Crystal & Theory & Remark & E_a from the adsorbed reactant [eV] & Apparent activation energy relative to the gas-phase reactant [eV] \\
\hline
reaction Al(N(CH3)2)2Cl* → Al(N(CH3)2)2* + Cl* on Al/Cu-terminated θ-CuAl2(101) & rev-vdW-DF2 & this method missed its lab check & 0.63 & -1.83 \\